Task: estimate the DFT-HSE06 result for ZnNi2Cu3 [P6/mmm] (remark: without LO-TO splitting).
Answer: highest-frequency Γ mode without LO–TO splitting 376 cm^-1